Calculated properties

formula & space group & functional & energy of formation [eV/atom] & experiment \\
\hline
hexagonal Ba5Ga5Pb & P-6m2, no. 187 & r2SCAN meta-GGA & -0.60 & - \\
monoclinic indium orthotantalate & - & DFT (PBE) & -2.34 & - \\
tetragonal sodium ferrate(IV) (Na4FeO4) & I-4, no. 82 & r2SCAN meta-GGA & -1.51 & - \\
rhombohedral RbPd3AsTe3 & R3m, no. 160 & r²SCAN+rVV10 & -0.43 & - \\
CuNi4O5 & Cmcm & r²SCAN+rVV10 & -1.11 & - \\
GdB9 & Pm-3m & r2SCAN meta-GGA & 1.40 & - \\
Sr2BN2I & R-3m & r²SCAN+rVV10 & -1.51 & - \\
CrIr2O6 & P42/mnm & r2SCAN meta-GGA & -1.38 & - \\
BeTe & F-43m & HSE06 hybrid DFT & -0.50 & - \\
orthorhombic Sc3B5C & Amm2, no. 38 & r2SCAN meta-GGA & -0.84 & - \\
Co3CrO4(OH)4 & P212121 & r2SCAN meta-GGA & -1.36 & - \\
orthorhombic molybdenum dioxydifluoride (MoO2F2) & Fmm2, no. 42 & r²SCAN+D4 & -2.44 & MoO2F2 (phase not stated): formation enthalpy -1200 kJ/mol (298 K) \\
ScIr6Ga & Fm-3m & DFT (PBE) & -0.30 & - \\
PO2Cl3 & P21 & r²SCAN+D4 & -1.07 & - \\
tetragonal CaIr4B4 & P42/n, no. 86 & r2SCAN meta-GGA & -0.55 & - \\
hexagonal RbSnBi & P63mc, no. 186 & HSE06 hybrid DFT & -0.30 & - \\